First-principles data

* a parallel bilayer of MoS2 in AbA BcB stacking, at -1% biaxial strain, sites lettered from the bottom, anions in capitals: optB86b-vdW (remark: not checked against measurements; sensitive to the choice of valence shells) distance from the top atomic plane of the lower layer to the bottom atomic plane of the upper layer 3.061 Å
* 3R-stacked bilayer WSe₂ (AbA BcB), sites labeled bottom to top, uppercase for anions and lowercase for cations: optB86b-vdW (remark: not checked against measurements; sensitive to the choice of valence shells) distance from the top atomic plane of the lower layer to the bottom atomic plane of the upper layer 3.198 Å
* 3R-stacked bilayer MoSe₂ (AbA BcB), at 4 GPa vertical pressure, sites listed from the bottom up, capitals for anions: r2SCAN+rVV10 (remark: not checked against measurements) distance from the top atomic plane of the lower layer to the bottom atomic plane of the upper layer 2.894 Å, change in electrostatic potential from the bottom vacuum to the top vacuum -94.2 mV, wavenumber of the rigid-layer shear mode 26.0 cm-1, interlayer breathing frequency ω_LB in the rigid-layer model 46.3 cm-1, energy separation of the two uppermost valence bands at the K point 106 meV, atom-averaged electrostatic potential of the upper layer minus that of the lower layer -89.8 mV
* a parallel bilayer of PtS2 on GaS in AbbA BcA stacking, sites lettered from the bottom, anions in capitals, strained to a common lattice: rev-vdW-DF2 (remark: not checked against measurements; sensitive to the choice of valence shells) distance from the top atomic plane of the lower layer to the bottom atomic plane of the upper layer 2.963 Å
* an antiparallel bilayer of GaS in AbbA BaaB stacking, sites lettered from the bottom, anions in capitals: r2SCAN+rVV10 distance from the top atomic plane of the lower layer to the bottom atomic plane of the upper layer 3.202 Å, wavenumber of the rigid-layer shear mode 15.9 cm-1, interlayer breathing frequency ω_LB in the rigid-layer model 31.1 cm-1
* antiparallel PtS₂ homobilayer with the stacking sequence AbC AcB, at 4 GPa vertical pressure, sites listed from the bottom up, capitals for anions: r2SCAN+rVV10 (remark: not checked against measurements) distance from the top atomic plane of the lower layer to the bottom atomic plane of the upper layer 2.546 Å, change in electrostatic potential from the bottom vacuum to the top vacuum 160.2 mV, wavenumber of the rigid-layer shear mode 28.8 cm-1, interlayer breathing frequency ω_LB in the rigid-layer model 48.4 cm-1, atom-averaged electrostatic potential of the upper layer minus that of the lower layer 148.3 mV, electron transfer between the layers (positive when the upper layer gains electrons) -6.76 ×10¹² cm⁻²
* a bilayer of α-In2Se3 (fourfold side down) on α-In2Se3 (fourfold side up) in AcBbA BcCaB stacking, at +1% biaxial strain, sites lettered from the bottom, anions in capitals: optB86b-vdW (remark: not checked against measurements; a layer's own planes slip at some shifts, so it may keep its form only by symmetry; sensitive to the choice of valence shells) distance from the top atomic plane of the lower layer to the bottom atomic plane of the upper layer 3.003 Å
* an antiparallel bilayer of SnS2 in AbC AcB stacking, under a vertical pressure of 1 GPa, sites lettered from the bottom, anions in capitals: LDA (remark: not checked against measurements) distance from the top atomic plane of the lower layer to the bottom atomic plane of the upper layer 2.634 Å, change in electrostatic potential from the bottom vacuum to the top vacuum 39.9 mV, wavenumber of the rigid-layer shear mode 27.8 cm-1, interlayer breathing frequency ω_LB in the rigid-layer model 42.8 cm-1, atom-averaged electrostatic potential of the upper layer minus that of the lower layer 40.7 mV
* a parallel bilayer of InSe in AbbA BccB stacking, at +4% biaxial strain, sites lettered from the bottom, anions in capitals: LDA (remark: not checked against measurements) distance from the top atomic plane of the lower layer to the bottom atomic plane of the upper layer 2.761 Å, change in electrostatic potential from the bottom vacuum to the top vacuum 25.3 mV, wavenumber of the rigid-layer shear mode 16.4 cm-1, interlayer breathing frequency ω_LB in the rigid-layer model 26.5 cm-1, atom-averaged electrostatic potential of the upper layer minus that of the lower layer 20.8 mV
* bilayer of α-In2Se3-type Ga2Se3 (fourfold side down) in AbBcA BcCaB stacking, sites labeled bottom to top, uppercase for anions and lowercase for cations: rev-vdW-DF2 (remark: not checked against measurements; rough, as the gap is nearly or fully closed; sensitive to the choice of valence shells) distance from the top atomic plane of the lower layer to the bottom atomic plane of the upper layer 3.110 Å
* an antiparallel bilayer of ZrS2 on H-MoTe2 in AbA BaC stacking, sites lettered from the bottom, anions in capitals, strained to a common lattice: rev-vdW-DF2 (remark: not checked against measurements; rough, as the gap is nearly or fully closed; sensitive to the choice of valence shells) distance from the top atomic plane of the lower layer to the bottom atomic plane of the upper layer 3.219 Å
* an antiparallel bilayer of HfS2 in AbC AcB stacking, at +4% biaxial strain, sites lettered from the bottom, anions in capitals: r2SCAN+rVV10 (remark: not checked against measurements) distance from the top atomic plane of the lower layer to the bottom atomic plane of the upper layer 3.096 Å, change in electrostatic potential from the bottom vacuum to the top vacuum -4.6 mV, wavenumber of the rigid-layer shear mode 13.6 cm-1, interlayer breathing frequency ω_LB in the rigid-layer model 30.1 cm-1, atom-averaged electrostatic potential of the upper layer minus that of the lower layer -8.2 mV, electron transfer between the layers (positive when the upper layer gains electrons) 0.01 ×10¹² cm⁻²
* an antiparallel bilayer of HfSe2 in AbC AcB stacking, at +2% biaxial strain, sites lettered from the bottom, anions in capitals: optB86b-vdW (remark: not checked against measurements; sensitive to the choice of valence shells) distance from the top atomic plane of the lower layer to the bottom atomic plane of the upper layer 3.122 Å
* parallel bilayer of CdI2-type PbCl2 on InSe in AbbA BcA stacking, stacking listed bottom to top, anions in uppercase, layers strained to a common in-plane lattice constant: LDA (remark: not checked against measurements) distance from the top atomic plane of the lower layer to the bottom atomic plane of the upper layer 2.823 Å, change in electrostatic potential from the bottom vacuum to the top vacuum 97.4 mV, wavenumber of the rigid-layer shear mode 13.8 cm-1, interlayer breathing frequency ω_LB in the rigid-layer model 25.9 cm-1
* 3R-stacked bilayer WS₂ (AbA BcB), at 8 GPa vertical pressure, sites listed from the bottom up, capitals for anions: optB86b-vdW (remark: not checked against measurements; sensitive to the choice of valence shells) distance from the top atomic plane of the lower layer to the bottom atomic plane of the upper layer 2.565 Å
* an antiparallel bilayer of HfSe2 on GaSe in AbbA BaC stacking, sites lettered from the bottom, anions in capitals, strained to a common lattice: optB86b-vdW (remark: not checked against measurements; sensitive to the choice of valence shells) distance from the top atomic plane of the lower layer to the bottom atomic plane of the upper layer 3.219 Å
* a parallel bilayer of WSi2N4 in AbBcBbA BcCaCcB stacking, sites lettered from the bottom, anions in capitals: r2SCAN+rVV10 distance from the top atomic plane of the lower layer to the bottom atomic plane of the upper layer 2.994 Å, wavenumber of the rigid-layer shear mode 15.6 cm-1, interlayer breathing frequency ω_LB in the rigid-layer model 28.5 cm-1
* bilayer of GaSe-type Ga2SSe (Se-Ga-Ga-S from the bottom) on H-MoTe2 in AbA BaaB stacking, stacking listed bottom to top, anions in uppercase, layers strained to a common in-plane lattice constant: r2SCAN+rVV10 (remark: not checked against measurements) distance from the top atomic plane of the lower layer to the bottom atomic plane of the upper layer 3.450 Å, change in electrostatic potential from the bottom vacuum to the top vacuum -166.5 mV, wavenumber of the rigid-layer shear mode 14.4 cm-1, interlayer breathing frequency ω_LB in the rigid-layer model 25.9 cm-1, electron transfer between the layers (positive when the upper layer gains electrons) -0.90 ×10¹² cm⁻²
* antiparallel SnSe₂ homobilayer with the stacking sequence AbC AcB, at 4 GPa vertical pressure, sites listed from the bottom up, capitals for anions: r2SCAN+rVV10 (remark: not checked against measurements) distance from the top atomic plane of the lower layer to the bottom atomic plane of the upper layer 2.630 Å, change in electrostatic potential from the bottom vacuum to the top vacuum 50.3 mV, wavenumber of the rigid-layer shear mode 27.9 cm-1, interlayer breathing frequency ω_LB in the rigid-layer model 45.4 cm-1, atom-averaged electrostatic potential of the upper layer minus that of the lower layer 52.9 mV, electron transfer between the layers (positive when the upper layer gains electrons) -1.70 ×10¹² cm⁻²
* AbC AcB structure of the antiparallel (AP) bilayer with PtS₂ above HfS₂, stacking listed bottom to top, anions in uppercase, layers strained to a common in-plane lattice constant: rev-vdW-DF2 (remark: not checked against measurements; sensitive to the choice of valence shells) distance from the top atomic plane of the lower layer to the bottom atomic plane of the upper layer 2.944 Å
* parallel-stacked bilayer H-MoTe₂ (AbA BcB), at 0.5 GPa vertical pressure, sites listed from the bottom up, capitals for anions: r2SCAN+rVV10 (remark: not checked against measurements) distance from the top atomic plane of the lower layer to the bottom atomic plane of the upper layer 3.486 Å, change in electrostatic potential from the bottom vacuum to the top vacuum -60.3 mV, wavenumber of the rigid-layer shear mode 16.0 cm-1, interlayer breathing frequency ω_LB in the rigid-layer model 26.0 cm-1, energy separation of the two uppermost valence bands at the K point 69 meV, atom-averaged electrostatic potential of the upper layer minus that of the lower layer -57.2 mV
* two-layer PtSe₂ slab with parallel orientation and AbC-AbC stacking order, sites labeled bottom to top, uppercase for anions and lowercase for cations: optB86b-vdW (remark: not checked against measurements; sensitive to the choice of valence shells) distance from the top atomic plane of the lower layer to the bottom atomic plane of the upper layer 2.580 Å
* two-layer vdW heterostructure stacked AbA BcB with WSe₂ beneath MoSSe (S-Mo-Se from the bottom), stacking listed bottom to top, anions in uppercase, layers strained to a common in-plane lattice constant: LDA (remark: not checked against measurements) distance from the top atomic plane of the lower layer to the bottom atomic plane of the upper layer 2.911 Å, change in electrostatic potential from the bottom vacuum to the top vacuum 457.6 mV, wavenumber of the rigid-layer shear mode 22.0 cm-1, interlayer breathing frequency ω_LB in the rigid-layer model 31.5 cm-1
* a parallel bilayer of SnSe2 on HfSe2 in AbC AbC stacking, sites lettered from the bottom, anions in capitals, strained to a common lattice: rev-vdW-DF2 (remark: not checked against measurements; sensitive to the choice of valence shells) distance from the top atomic plane of the lower layer to the bottom atomic plane of the upper layer 3.016 Å
* antiparallel ZrSe₂ homobilayer with the stacking sequence AbC AcB, sites labeled bottom to top, uppercase for anions and lowercase for cations: rev-vdW-DF2 (remark: not checked against measurements; sensitive to the choice of valence shells) distance from the top atomic plane of the lower layer to the bottom atomic plane of the upper layer 3.066 Å
* AbC AcB structure of the antiparallel (AP) bilayer with SnSe₂ above ZrSe₂, stacking listed bottom to top, anions in uppercase, layers strained to a common in-plane lattice constant: r2SCAN+rVV10 (remark: not checked against measurements) distance from the top atomic plane of the lower layer to the bottom atomic plane of the upper layer 3.110 Å, change in electrostatic potential from the bottom vacuum to the top vacuum 61.3 mV, wavenumber of the rigid-layer shear mode 15.3 cm-1, interlayer breathing frequency ω_LB in the rigid-layer model 29.1 cm-1, electron transfer between the layers (positive when the upper layer gains electrons) -0.78 ×10¹² cm⁻²
* AbC AbC-stacked parallel HfS₂-on-ZrS₂ heterobilayer, stacking listed bottom to top, anions in uppercase, layers strained to a common in-plane lattice constant: r2SCAN+rVV10 (remark: not checked against measurements) distance from the top atomic plane of the lower layer to the bottom atomic plane of the upper layer 3.010 Å, change in electrostatic potential from the bottom vacuum to the top vacuum 25.4 mV, wavenumber of the rigid-layer shear mode 18.5 cm-1, interlayer breathing frequency ω_LB in the rigid-layer model 36.1 cm-1, electron transfer between the layers (positive when the upper layer gains electrons) -0.72 ×10¹² cm⁻²
* a parallel bilayer of Bi2Se3 on InSe in AbbA BcAbC stacking, sites lettered from the bottom, anions in capitals, strained to a common lattice: r2SCAN+rVV10 (remark: not checked against measurements) distance from the top atomic plane of the lower layer to the bottom atomic plane of the upper layer 3.016 Å, change in electrostatic potential from the bottom vacuum to the top vacuum -3.2 mV, wavenumber of the rigid-layer shear mode 11.8 cm-1, interlayer breathing frequency ω_LB in the rigid-layer model 21.2 cm-1, electron transfer between the layers (positive when the upper layer gains electrons) 1.09 ×10¹² cm⁻²
* bilayer of H-MoSTe (S-Mo-Te from the bottom) on MoSe2 in AbA BcB stacking, stacking listed bottom to top, anions in uppercase, layers strained to a common in-plane lattice constant: LDA (remark: not checked against measurements) distance from the top atomic plane of the lower layer to the bottom atomic plane of the upper layer 2.858 Å, change in electrostatic potential from the bottom vacuum to the top vacuum 1221.8 mV, wavenumber of the rigid-layer shear mode 22.6 cm-1, interlayer breathing frequency ω_LB in the rigid-layer model 32.9 cm-1
* Ab Bc-stacked BN bilayer at 0° twist, at 2 GPa vertical pressure, sites listed from the bottom up, capitals for anions: optB86b-vdW (remark: not checked against measurements; sensitive to the choice of valence shells) distance from the top atomic plane of the lower layer to the bottom atomic plane of the upper layer 3.119 Å
* an antiparallel bilayer of GaS on H-MoTe2 in AbA BaaB stacking, sites lettered from the bottom, anions in capitals, strained to a common lattice: optB86b-vdW (remark: not checked against measurements; sensitive to the choice of valence shells) distance from the top atomic plane of the lower layer to the bottom atomic plane of the upper layer 3.320 Å
* bilayer van der Waals heterostructure of MoSe₂ on WSe₂ with parallel alignment and AbA BcB stacking order, stacking listed bottom to top, anions in uppercase, layers strained to a common in-plane lattice constant: rev-vdW-DF2 (remark: not checked against measurements; sensitive to the choice of valence shells) distance from the top atomic plane of the lower layer to the bottom atomic plane of the upper layer 3.167 Å